Calculated properties

According to rev-vdW-DF2, HgCdSn2Sb4 in I-4, no. 82 has a mean atomic volume of 36.6 A^3/atom.

At the HSE06 level, Ti2ZnN MAX phase (-1% biaxial strain in the (0001) plane) shows a mean atomic volume of 12.8 A^3/atom.

According to LDA, CsWBr6 in R-3m, no. 166 (+4.5% biaxial strain in the (0001) plane, other dimensions held) (remark: without LO-TO splitting) has an ω_max(Γ) of 235 cm^-1.

At the PBEsol level, B6C in R-3m, no. 166 (remark: without LO-TO splitting) shows an ω_max(Γ) of 1209 cm^-1.

At the PBEsol level, ScRhPdCu in Pmmm shows a polycrystalline Poisson's ratio ν (Hill average) of 0.317, a polycrystalline longitudinal sound velocity of 5.348 km s⁻¹, a polycrystalline transverse sound velocity of 2.767 km s⁻¹ and a θD from elastic constants of 379.6 K.

At the r2SCAN level, Zr3RhCu2Al3 in P-62m, no. 189 shows a mean atomic volume of 16.8 A^3/atom.

According to r²SCAN+rVV10, ZrZnCu4 in F-43m, no. 216 has a mean atomic volume of 13.4 A^3/atom.

According to SOGGA, MgAg2SnS4 in P-42m (-2% biaxial strain in the (001) plane) has a mean atomic volume of 22.7 A^3/atom.

At the MACE-MPA-0 (machine-learned potential) level, Heusler HfCo2Sn in Fm-3m shows a minimum optical phonon frequency ω_min at the Γ point (imaginary modes negative) of 152.0 cm^-1.

At the optB88-vdW level, LiBa2CuO4 in P4/mmm shows an arithmetic mean of the Voigt and Reuss shear moduli of 39.10 GPa, an E_VRH of 102.1 GPa, a C11 of 176.3 GPa, a C12 of 32.00 GPa, a C13 of 50.29 GPa and a C33 of 172.5 GPa.

According to r2SCAN, MgGa2SnO6 in R3, no. 146 has a heat of formation of -2.18 eV per atom.

According to HISS+SOC, CaAgAl6 in P4/mmm, no. 123 has a density of electronic states g(E) within roughly 0.2 eV on either side of the Fermi level of 0.179 states/eV per atom.

At the HSE06 level, ZrNiGe half-Heusler shows a calculated smallest direct gap of 1.433 eV, a directionally averaged hole effective mass (harmonic mean) of 0.486 m_0, an arithmetic mean of the Voigt and Reuss shear moduli of 90.80 GPa, an E_VRH of 227.3 GPa, a C11 of 270.5 GPa and a C12 of 93.51 GPa.

At the PBEsol level, KLu2FeSe6 in R-3 shows a heat of formation of -0.94 eV per atom.

At the PBEsol level, Sc5Al3N8 in Immm, no. 71 shows a directionally averaged hole effective mass (harmonic mean) of 0.378 m_0, an arithmetic mean of the Voigt and Reuss shear moduli of 166.5 GPa, an E_VRH of 399.3 GPa, a polycrystalline Poisson's ratio ν (Hill average) of 0.199 and a polycrystalline longitudinal sound velocity of 10.22 km s⁻¹.

According to mBJ, Cs2HgSnTe4 in I-42m, no. 121 has a directionally averaged hole effective mass (harmonic mean) of 0.661 m_0.

At the MACE-MPA-0 (machine-learned potential) level, TiCuB in Cmcm, no. 63 shows a heat of formation of -0.55 eV per atom.

According to LDA, Y2PBi in P4/nmm, no. 129 has a mean atomic volume of 28.4 A^3/atom.

According to r2SCAN, γ-Si3N4 has a minimum optical phonon frequency ω_min at the Γ point (imaginary modes negative) of 319.3 cm^-1.

At the EAM (force field) level, Ni4Au in R-3m, no. 166 (at 6 GPa) shows a minimum optical phonon frequency ω_min at the Γ point (imaginary modes negative) of 52.12 cm^-1.

At the HSE06 level, Na2AsPS4 in P1, no. 1 (+2% uniaxial strain along [001], other dimensions held) shows a calculated smallest direct gap of 2.428 eV.

At the r2SCAN level, LiTaN2 in I-42d, no. 122 shows an average κL at 300 K of 14.62 W/m-K, a lattice thermal conductivity perpendicular to the c axis at 300 K of 11.43 W/m-K, a c-axis lattice thermal conductivity at 300 K of 21.01 W/m-K and a direction-averaged lattice contribution to the thermal conductivity at 300 K with every element isotopically pure of 14.67 W/m-K.

At the BLYP level, TaNbWMo3 in Pm, no. 6 (remark: doubtful: it includes the strain energy of another functional's geometry) shows a heat of formation of -0.09 eV per atom.

At the r2SCAN level, CdAl2S4 in P-42m, no. 111 shows a unit-cell edge length a of 5.208 Å, a unit-cell parameter c of 5.826 Å, a density of 3.096 g/cc and a nearest-neighbor distance averaged over all atoms of 2.310 Å. When CdAl2S4 (thiogallate, I-4) is measured, the density is 3.06 g/cm³.